| Compound | Space group | Functional | Remark | Mixing energy relative to SiGe and SiC in the F-43m structure [meV atom⁻¹] |
|---|---|---|---|---|
| Si2GeC | P-4m2 | DFT (PBEsol) | doubtful: the cell and its end members may not have kept one structure | 409.4 |
| Si<sub>4</sub>Ge<sub>3</sub>C | P-43m, cubic | vdW-DF-cx | doubtful: it includes the strain energy of another functional's geometry | 254.8 |